Computed values

Compound & Space group & Case & Theory & Remark & Result \\
\hline
C15 Cr$_{2}$Hf & - & - & MACE-MPA-0 (machine-learned potential) & - & lowest Γ-point phonon frequency excluding acoustic modes (imaginary reported as negative) 140.0 cm^-1 \\
Al$_{3}$CuAg$_{2}$W$_{2}$ & P4mm & - & r²SCAN & - & resistivity ρ at 300 K 54 μΩ-cm \\
Al$_{3}$NiTi$_{2}$ & R$\bar{3}$m & - & PBEsol & - & E$_{form}$ -0.5 eV per atom \\
Ni8Sn & I4/mmm & +3% biaxial strain in the (001) plane, other dimensions held & PBEsol & - & density of states within about 0.2 eV of the Fermi energy 1.546 states/eV per atom; spin polarization around the Fermi energy -57.98 %; largest atomic spin magnetic moment 0.430 μB; E(ε) − E(0) 26.34 meV/atom; average in-plane stress (tensile positive) 11.47 GPa \\
TlLuS$_{2}$ & R$\bar{3}$m & lattice fixed to that of LuTlSe$_{2}$ & PBE0@PBE & - & calculated smallest valence-to-conduction band gap at the same k-point 3.740 eV \\
Al$_{2}$Nb & P6/mmm & - & mBEEF & - & mean atomic volume 16 Å³ per atom \\
MgCsAs & C2/m & - & r²SCAN & without LO-TO splitting & top zone-centre optical mode 294 cm^-1 \\
RbCsMgBr3Cl & Imm2 & - & r2SCAN+D3(BJ) & - & effective mass of electrons 0.38 m_0 \\
In$_{2}$CuLiTeSe$_{3}$ & Cm & - & PET-OMat-S (machine-learned potential) & - & mean atomic volume 28 Å³ per atom \\
GaLiSe$_{2}$ & P$\bar{4}$m2 & - & r2SCAN+D3(BJ) & - & E$_{form}$ -1.0 eV per atom \\
SnZnRhRu & F$\bar{4}$3m & - & MACE-MPA-0 (machine-learned potential) & - & isotropic shear modulus μ (Hill approximation) 74.78 GPa; E$_{VRH}$ 196.1 GPa; elastic modulus C$_{11}$ 246.1 GPa; elastic modulus C$_{12}$ 136.3 GPa; elastic modulus C$_{44}$ 91.94 GPa; ν$_{VRH}$ 0.311 \\
ZnBeS$_{2}$ & R3m & -1.6% isotropic strain within the (0001) plane & MACE-MPA-0 (machine-learned potential) & - & E(ε) − E(0) 4.651 meV/atom; average in-plane stress (tensile positive) -2.760 GPa \\